Simulation summary

An O atom (neighbours Ga at 1.83 Å (which has 5 O), Zn at 1.90 Å (4 O), Zn at 1.94 Å (4 O); 3.6 Å from the defect) at an O vacancy holding one H (charge +1; as H on metal; the missing O was bonded to 2 In and 2 Ga; nearest metals Ga at 1.9 Å, In at 2.2 Å, Ga at 2.6 Å, In at 2.8 Å and In at 3.5 Å) in amorphous InGaZnO4 quenched at 270 K/ps was studied in HSE06 on r²SCAN geometries (remark: such values missed their lab check; a learned potential made the glass), where its C_Q(¹⁷O) equals 4.64 MHz and its asymmetry parameter of the nuclear quadrupole interaction equals 0.66.